a study of an altermagnet's splitting in HSE06 (with r²SCAN+U+rVV10's k-mesh correction) run on monoclinic CsTlCr2Cl6 (Cc) (remark: from a coarse k-mesh) finished: mean altermagnetic splitting in HSE06 = 0.078 eV
a test of r²SCAN+U+rVV10's magnetic order (no splitting calculated) run on MnAlBr5 (C2/c) finished: mean altermagnetic splitting in HSE06 = 0.000 eV
a test of r²SCAN+U's magnetic order (no splitting calculated) run on rhombohedral GaCrO3 (R3c) finished: mean altermagnetic splitting in HSE06 = 0.000 eV
a study of an altermagnet's splitting in HSE06 (with r²SCAN's k-mesh correction) run on tetragonal LiPdF4 (I4_1md) finished: mean altermagnetic splitting in HSE06 = 0.016 eV
a test of r²SCAN+U's magnetic order (no splitting calculated) run on rhombohedral Ag2Mn3Cl8 (R-3m) finished: mean altermagnetic splitting in HSE06 = 0.000 eV
a study of an altermagnet's splitting in HSE06 (with r²SCAN's k-mesh correction) run on monoclinic Li2Co2SnS5 (C2) finished: mean altermagnetic splitting in HSE06 = 0.055 eV
a test of r²SCAN's magnetic order (no splitting calculated) run on NaCrOF2 (C2/c) finished: mean altermagnetic splitting in HSE06 = 0.000 eV
a study of an altermagnet's splitting in HSE06 (with r²SCAN+U's k-mesh correction) run on tetragonal Mn2OBr2 (I-4m2) (remark: from a coarse k-mesh) finished: mean altermagnetic splitting in HSE06 = 0.075 eV
a test of r²SCAN's magnetic order (no splitting calculated) run on monoclinic Y4MnFe3O12 (P2_1/c) finished: mean altermagnetic splitting in HSE06 = 0.000 eV
a test of r²SCAN+U's magnetic order (no splitting calculated) run on BeCoO2 (Pna21) finished: mean altermagnetic splitting in HSE06 = 0.000 eV
a study of an altermagnet's splitting in HSE06 (with r²SCAN+U's k-mesh correction) run on trirutile LiFe2F6 (P4_2nm) finished: mean altermagnetic splitting in HSE06 = 0.005 eV
HSE06 run on KMnF3 (I4/mcm) finished: mean altermagnetic splitting in HSE06 = 0.000 eV
a study of an altermagnet's splitting in HSE06 (with r²SCAN+rVV10's k-mesh correction) run on monoclinic CsAg2F5 (C2/c) finished: mean altermagnetic splitting in HSE06 = 0.042 eV
a study of an altermagnet's splitting in HSE06 (with r²SCAN's k-mesh correction) run on monoclinic TlCu2O4 (C2/c) finished: mean altermagnetic splitting in HSE06 = 0.070 eV
a test of r²SCAN+rVV10's magnetic order (no splitting calculated) run on monoclinic CsCuFeF6 (P2_1) finished: mean altermagnetic splitting in HSE06 = 0.000 eV
a study of an altermagnet's splitting in HSE06 (with r²SCAN's k-mesh correction) run on tetragonal LiMnP (P4_222) finished: mean altermagnetic splitting in HSE06 = 0.053 eV
a test of r²SCAN+U's magnetic order (no splitting calculated) run on FeOCl (Pmmn) finished: mean altermagnetic splitting in HSE06 = 0.000 eV
a study of an altermagnet's splitting in HSE06 (with r²SCAN+rVV10's k-mesh correction) run on hexagonal MgMn2Te3 (P6_3/mcm) (remark: from a coarse k-mesh) finished: mean altermagnetic splitting in HSE06 = 0.128 eV
a study of an altermagnet's splitting in HSE06 (with r²SCAN+U+rVV10's k-mesh correction) run on orthorhombic VF4 (Fdd2) (remark: from a coarse k-mesh) finished: mean altermagnetic splitting in HSE06 = 0.014 eV
a test of r²SCAN's magnetic order (no splitting calculated) run on NiVO(PO4) (C2/c) finished: mean altermagnetic splitting in HSE06 = 0.000 eV
a study of an altermagnet's splitting in HSE06 (with r²SCAN's k-mesh correction) run on monoclinic MnFeF6 (C2/c) (remark: from a coarse k-mesh) finished: mean altermagnetic splitting in HSE06 = 0.111 eV
a test of r²SCAN+U's magnetic order (no splitting calculated) run on CsCrF4 (P-62m) finished: mean altermagnetic splitting in HSE06 = 0.000 eV
a study of an altermagnet's splitting in HSE06 (with r²SCAN's k-mesh correction) run on tetragonal MnO2 (I4/m) finished: mean altermagnetic splitting in HSE06 = 0.086 eV
a study of an altermagnet's splitting in HSE06 (with r²SCAN's k-mesh correction) run on orthorhombic Ca2FeGaO5 (Ima2) finished: mean altermagnetic splitting in HSE06 = 0.007 eV
a test of r²SCAN+rVV10's magnetic order (no splitting calculated) run on orthorhombic TlCuOF (I2_12_12_1) finished: mean altermagnetic splitting in HSE06 = 0.000 eV
a test of r²SCAN's magnetic order (no splitting calculated) run on tetragonal K2IrBr6 (P4/mnc) finished: mean altermagnetic splitting in HSE06 = 0.000 eV
a study of an altermagnet's splitting in HSE06 (with r²SCAN+U's k-mesh correction) run on orthorhombic CrF3 (Pnma) (remark: from a coarse k-mesh) finished: mean altermagnetic splitting in HSE06 = 0.011 eV
a study of an altermagnet's splitting in HSE06 (with r²SCAN+U+rVV10's k-mesh correction) run on orthorhombic KNiCl3 (Pnma) (remark: from a coarse k-mesh) finished: mean altermagnetic splitting in HSE06 = 0.010 eV
a study of an altermagnet's splitting in HSE06 (with r²SCAN's k-mesh correction) run on KMn2SbTe (I4mm) finished: mean altermagnetic splitting in HSE06 = 0.248 eV
a study of an altermagnet's splitting in HSE06 (with r²SCAN's k-mesh correction) run on tetragonal RbMn2AsTe (I4mm) finished: mean altermagnetic splitting in HSE06 = 0.331 eV
a test of r²SCAN+U's magnetic order (no splitting calculated) run on monoclinic CoSbO4 (P2/c) finished: mean altermagnetic splitting in HSE06 = 0.000 eV
a test of r²SCAN's magnetic order (no splitting calculated) run on tetragonal RbCu2O2F (I4_1md) finished: mean altermagnetic splitting in HSE06 = 0.000 eV